DFT results

We ran PBE+D3(BJ) on a sheet of CuAlI4 (+1% biaxial strain in its plane) and found that its ionisation energy is 4.78 eV.
When a sheet of WSSe (-2% biaxial strain in its plane) is calculated with PBE+SOC (remark: doubtful), the ionisation energy is 4.75 eV.
When a sheet of GaAlO3 is calculated with hybrid DFT (HSE06) (remark: doubtful), the ionisation energy is 9.70 eV.
We ran WC on a sheet of HfSnS4 and found that its ionisation energy is 6.53 eV.
When a sheet of HfSSe is calculated with DFT-PBEsol, the ionisation energy is 5.73 eV.
When a sheet of Pt2SSe3 is calculated with DFT-PBE (remark: doubtful), the ionisation energy is 5.62 eV.
We ran HSE06@PBE on a sheet of SbNbC2 (+1.2% uniaxial strain in its plane, at right angles to a shortest lattice vector) (remark: doubtful) and found that its ionisation energy is 6.08 eV.
When a sheet of W2SeTe3 is calculated with rev-vdW-DF2 (remark: doubtful), the ionisation energy is 4.64 eV.
When a sheet of CoNiBr4 (+2.25% biaxial strain in its plane) is calculated with hybrid DFT (HSE06), the ionisation energy is 7.58 eV.
We ran DFT (LDA) on a sheet of WMoTe4 and found that its ionisation energy is 4.96 eV.
We ran DFT-PBEsol on a sheet of Hf3ZrSe7Te (+1.2% biaxial strain in its plane) and found that its ionisation energy is 5.12 eV.
We ran DFT-PBEsol on a sheet of Sc5SbSe9 (remark: doubtful) and found that its ionisation energy is 5.81 eV.
When a sheet of GeSb2Se2Te2 is calculated with DFT-PBEsol (remark: doubtful), the ionisation energy is 4.87 eV.
When a sheet of WTe2 is calculated with LAK, the ionisation energy is 4.68 eV.
We ran DFT-PBEsol on a sheet of Ga2SeS (+1.5% biaxial strain in its plane) (remark: doubtful) and found that its ionisation energy is 5.89 eV.
When a sheet of HfZrSnSe6 is calculated with WC, the ionisation energy is 5.74 eV.
When a sheet of PtZrSSe3 (+0.75% biaxial strain in its plane) is calculated with DFT-PBEsol (remark: doubtful), the ionisation energy is 5.47 eV.
When a sheet of As (+3% uniaxial strain in its plane, at right angles to a shortest lattice vector) is calculated with DFT-PBEsol, the ionisation energy is 4.23 eV.
When a sheet of SnSSe is calculated with vdW-DF2 (remark: doubtful), the ionisation energy is 6.87 eV.
We ran SCAN on a sheet of Mn2AsPS6 (+1.5% biaxial strain in its plane) (remark: doubtful) and found that its ionisation energy is 5.80 eV.
We ran revTPSS on a sheet of WMoSe4 and found that its ionisation energy is 5.31 eV.
When a sheet of HfTiS2Se2 (+2.4% uniaxial strain along a shortest lattice vector, other dimensions held) is calculated with DFT-PBE, the ionisation energy is 5.56 eV.
When a sheet of WSe2 is calculated with DFT-PBE, the ionisation energy is 5.06 eV.
We ran hybrid DFT (HSE06) on a sheet of MoTeSe and found that its ionisation energy is 5.39 eV.
We ran hybrid DFT (HSE06) on a sheet of MoTe2 (+1% biaxial strain in its plane) and found that its ionisation energy is 5.28 eV.
We ran DFT-PBEsol on a sheet of In3AlGa2Se6 (+1.2% biaxial strain in its plane) (remark: doubtful) and found that its ionisation energy is 6.07 eV.
When a sheet of WMoS4 (+1.5% uniaxial strain in its plane, at right angles to a shortest lattice vector) is calculated with DFT-PBEsol, the ionisation energy is 5.85 eV.
When a sheet of ZrS2 is calculated with DFT-PBEsol, the ionisation energy is 6.85 eV.
We ran revTPSS on a sheet of WMoO6 (+1.5% uniaxial strain along a shortest lattice vector) (remark: doubtful) and found that its ionisation energy is 8.09 eV.
When a sheet of PbMgO2 is calculated with PBE0@PBE, the ionisation energy is 5.63 eV.
We ran DFT (r2SCAN) on a sheet of GaS (+1% uniaxial strain in its plane, at right angles to a shortest lattice vector, other dimensions held) and found that its ionisation energy is 6.49 eV.
When a sheet of PtSSe is calculated with DFT-PBEsol (remark: doubtful), the ionisation energy is 6.33 eV.